Simulation summary

At the HSE06-D3(BJ) on r2SCAN+rVV10 geometries level, a bilayer of WSiGeN4 (N-Si-N-W-N-Ge-N from the bottom) on WSi2N4 midway between AbBcBbA BcCaCcB and AbBcBbA CaAbAaC stacking (stacking order: bottom → top, anions: uppercase, in-plane lattices: strained to match) (remark: not checked against measurements; sensitive to the layer spacing, which this method didn't relax) shows an energy difference from the AbBcBbA BcCaCcB stacking of 18.84 meV per unit cell.

According to DFT (LDA), a bilayer of WSiGeN4 (N-Ge-N-W-N-Si-N from the bottom) on MoSi2N4 midway between AbBcBbA BcCaCcB and AbBcBbA CaAbAaC stacking (stacking order: bottom → top, anions: uppercase, in-plane lattices: strained to match) (remark: not checked against measurements) has an energy difference from the AbBcBbA BcCaCcB stacking of 13.52 meV per unit cell, a vertical distance between the nearest atomic planes of adjacent layers of 3.034 Å and a potential step (top vacuum minus bottom vacuum) of 549.0 mV.

According to DFT (LDA), bilayer WSi2N4 with parallel layers, slid halfway from AbBcBbA BcCaCcB toward AbBcBbA CaAbAaC stacking (ε_biaxial = +2%, registry given bottom first, anions in caps) (remark: not checked against measurements) has an energy difference from the AbBcBbA BcCaCcB stacking of 12.42 meV per unit cell and a vertical distance between the nearest atomic planes of adjacent layers of 3.097 Å.